First-principles data

CoNiZnGe [F-43m] was studied in r²SCAN, where its unscreened Drude ħω_p equals 6.14 eV, its lowest plasmon energy equals 18.73 eV, its solar absorptance αs (opaque) equals 44 %, its visible light transmission (VLT) through a 10 nm film equals 29 % and its average interband ε₂ between 800 and 2500 nm equals 9.7.

Hf2GaTe [No. 63] was studied in r²SCAN+rVV10, where its unscreened Drude ħω_p equals 3.32 eV, its smallest eigenvalue of the unscreened plasma frequency tensor equals 2.58 eV, its lowest plasmon energy equals 17.75 eV, its solar absorptance αs (opaque) equals 53 %, its visible light transmission (VLT) through a 10 nm film equals 35 % and its energy width ΔE of the hyperbolic window equals 0.00 eV.

Within r²SCAN, YTiRuSi2 [No. 119] is found to have an unscreened Drude ħω_p of 2.96 eV, a smallest eigenvalue of the unscreened plasma frequency tensor of 2.38 eV, a lowest plasmon energy of 17.83 eV, a solar absorptance αs (opaque) of 47 %, a visible light transmission (VLT) through a 10 nm film of 22 % and an energy width ΔE of the hyperbolic window of 0.00 eV.

Within r²SCAN, TlV2O6 [C2/m] is found to have an unscreened Drude ħω_p of 1.05 eV, a smallest eigenvalue of the unscreened plasma frequency tensor of 0.44 eV, a lowest plasmon energy of 0.53 eV, an onset of interband transitions of 1.13 eV, a transparency window width above the plasmon energy of 0.60 eV and a solar absorptance αs (opaque) of 75 %.

CeRu2B2 [Fddd] was studied in r²SCAN, where its unscreened Drude ħω_p equals 1.51 eV, its smallest eigenvalue of the unscreened plasma frequency tensor equals 1.18 eV, its solar absorptance αs (opaque) equals 47 %, its visible light transmission (VLT) through a 10 nm film equals 21 % and its average interband ε₂ between 800 and 2500 nm equals 29.

Sc3Au2Al [No. 123] was studied in r²SCAN, where its unscreened Drude ħω_p equals 4.07 eV, its smallest eigenvalue of the unscreened plasma frequency tensor equals 2.97 eV, its lowest plasmon energy equals 12.61 eV, its localised surface plasmon Q factor (−ε1/ε2) for 633 nm light equals 0.22, its solar absorptance αs (opaque) equals 44 % and its visible light transmission (VLT) through a 10 nm film equals 33 %.

Ba2MgIn7 [No. 115] was studied in r²SCAN, where its unscreened Drude ħω_p equals 3.75 eV, its smallest eigenvalue of the unscreened plasma frequency tensor equals 2.18 eV, its lowest plasmon energy equals 10.63 eV, its localised surface plasmon Q factor (−ε1/ε2) for 633 nm light equals 0.10, its solar absorptance αs (opaque) equals 40 % and its visible light transmission (VLT) through a 10 nm film equals 18 %.

Within r²SCAN, Ba3Ga2Sn7 [No. 10] is found to have an unscreened Drude ħω_p of 3.98 eV, a smallest eigenvalue of the unscreened plasma frequency tensor of 1.88 eV, a lowest plasmon energy of 11.28 eV, a localised surface plasmon Q factor (−ε1/ε2) for 633 nm light of 0.24, a solar absorptance αs (opaque) of 36 % and a visible light transmission (VLT) through a 10 nm film of 22 %.

Within r²SCAN, Ca8Pd2Sn [C2/m] is found to have an unscreened Drude ħω_p of 2.42 eV, a smallest eigenvalue of the unscreened plasma frequency tensor of 1.97 eV, a lowest plasmon energy of 9.65 eV, a localised surface plasmon Q factor (−ε1/ε2) for 633 nm light of 0.53, a solar absorptance αs (opaque) of 42 % and a visible light transmission (VLT) through a 10 nm film of 43 %.

Rh4Cu2B3 [No. 38] was studied in r²SCAN, where its unscreened Drude ħω_p equals 4.95 eV, its smallest eigenvalue of the unscreened plasma frequency tensor equals 3.33 eV, its lowest plasmon energy equals 23.58 eV, its solar absorptance αs (opaque) equals 43 %, its visible light transmission (VLT) through a 10 nm film equals 26 % and its energy width ΔE of the hyperbolic window equals 0.00 eV.

MnIrPtAl [I-4m2] was studied in r²SCAN, where its unscreened Drude ħω_p equals 3.69 eV, its smallest eigenvalue of the unscreened plasma frequency tensor equals 3.09 eV, its lowest plasmon energy equals 17.94 eV, its solar absorptance αs (opaque) equals 41 %, its visible light transmission (VLT) through a 10 nm film equals 16 % and its energy width ΔE of the hyperbolic window equals 0.01 eV.

Within r²SCAN, Sm3Ni6Ga2 [No. 229] is found to have an unscreened Drude ħω_p of 2.04 eV, a lowest plasmon energy of 14.02 eV, a localised surface plasmon Q factor (−ε1/ε2) for 633 nm light of 0.57, a solar absorptance αs (opaque) of 38 %, a visible light transmission (VLT) through a 10 nm film of 23 % and an average interband ε₂ between 800 and 2500 nm of 48.

Within r²SCAN, Sc2Co3Zn [No. 166] is found to have an unscreened Drude ħω_p of 4.25 eV, a smallest eigenvalue of the unscreened plasma frequency tensor of 3.78 eV, a lowest plasmon energy of 13.94 eV, a localised surface plasmon Q factor (−ε1/ε2) for 633 nm light of 0.13, a solar absorptance αs (opaque) of 40 % and a visible light transmission (VLT) through a 10 nm film of 24 %.

Zr2MoIn [P4/mmm] was studied in r²SCAN, where its unscreened Drude ħω_p equals 3.89 eV, its smallest eigenvalue of the unscreened plasma frequency tensor equals 3.29 eV, its lowest plasmon energy equals 16.09 eV, its solar absorptance αs (opaque) equals 46 %, its visible light transmission (VLT) through a 10 nm film equals 19 % and its energy width ΔE of the hyperbolic window equals 0.00 eV.

La3Pt3Bi4 [No. 220] was studied in r²SCAN+rVV10, where its unscreened Drude ħω_p equals 1.63 eV, its lowest plasmon energy equals 12.77 eV, its solar absorptance αs (opaque) equals 52 %, its visible light transmission (VLT) through a 10 nm film equals 24 % and its average interband ε₂ between 800 and 2500 nm equals 23.

NdPtSn [P-62m] was studied in r²SCAN, where its unscreened Drude ħω_p equals 2.53 eV, its smallest eigenvalue of the unscreened plasma frequency tensor equals 2.01 eV, its lowest plasmon energy equals 13.76 eV, its solar absorptance αs (opaque) equals 48 %, its visible light transmission (VLT) through a 10 nm film equals 23 % and its energy width ΔE of the hyperbolic window equals 0.00 eV.

Within r²SCAN, LaNiRhSbP [P4/nmm] is found to have an unscreened Drude ħω_p of 2.30 eV, a smallest eigenvalue of the unscreened plasma frequency tensor of 1.93 eV, a lowest plasmon energy of 16.41 eV, a solar absorptance αs (opaque) of 47 %, a visible light transmission (VLT) through a 10 nm film of 26 % and an energy width ΔE of the hyperbolic window of 0.00 eV.

Sc3Mg3Zn2 [No. 160] was studied in r²SCAN, where its unscreened Drude ħω_p equals 3.00 eV, its smallest eigenvalue of the unscreened plasma frequency tensor equals 2.79 eV, its lowest plasmon energy equals 12.63 eV, its localised surface plasmon Q factor (−ε1/ε2) for 633 nm light equals 0.12, its solar absorptance αs (opaque) equals 42 % and its visible light transmission (VLT) through a 10 nm film equals 27 %.

Within r²SCAN, Pt2Sn3 [No. 194] is found to have an unscreened Drude ħω_p of 5.66 eV, a smallest eigenvalue of the unscreened plasma frequency tensor of 4.09 eV, a lowest plasmon energy of 14.89 eV, a localised surface plasmon Q factor (−ε1/ε2) for 633 nm light of 0.10, a solar absorptance αs (opaque) of 37 % and a visible light transmission (VLT) through a 10 nm film of 19 %.

Within r²SCAN, BaMgGa2Sn2 [No. 164] is found to have an unscreened Drude ħω_p of 4.30 eV, a smallest eigenvalue of the unscreened plasma frequency tensor of 1.91 eV, a lowest plasmon energy of 11.65 eV, a localised surface plasmon Q factor (−ε1/ε2) for 633 nm light of 0.05, a solar absorptance αs (opaque) of 36 % and a visible light transmission (VLT) through a 10 nm film of 14 %.

Within r²SCAN, Co3Ge [No. 194] is found to have an unscreened Drude ħω_p of 5.02 eV, a smallest eigenvalue of the unscreened plasma frequency tensor of 4.52 eV, a lowest plasmon energy of 19.04 eV, a localised surface plasmon Q factor (−ε1/ε2) for 633 nm light of 0.27, a solar absorptance αs (opaque) of 35 % and a visible light transmission (VLT) through a 10 nm film of 21 %.

Pd8Pt2Bi [No. 12] was studied in r²SCAN, where its unscreened Drude ħω_p equals 3.26 eV, its smallest eigenvalue of the unscreened plasma frequency tensor equals 2.85 eV, its lowest plasmon energy equals 21.98 eV, its localised surface plasmon Q factor (−ε1/ε2) for 633 nm light equals 0.67, its solar absorptance αs (opaque) equals 28 % and its visible light transmission (VLT) through a 10 nm film equals 22 %.

Ca3Pd2Au2Ge4 [No. 71] was studied in r²SCAN, where its unscreened Drude ħω_p equals 4.23 eV, its smallest eigenvalue of the unscreened plasma frequency tensor equals 3.15 eV, its lowest plasmon energy equals 12.63 eV, its localised surface plasmon Q factor (−ε1/ε2) for 633 nm light equals 0.47, its solar absorptance αs (opaque) equals 42 % and its visible light transmission (VLT) through a 10 nm film equals 46 %.

Within r²SCAN, Mg4FeRh5 [No. 123] is found to have an unscreened Drude ħω_p of 5.75 eV, a smallest eigenvalue of the unscreened plasma frequency tensor of 4.07 eV, a lowest plasmon energy of 15.36 eV, a localised surface plasmon Q factor (−ε1/ε2) for 633 nm light of 0.25, a solar absorptance αs (opaque) of 36 % and a visible light transmission (VLT) through a 10 nm film of 27 %.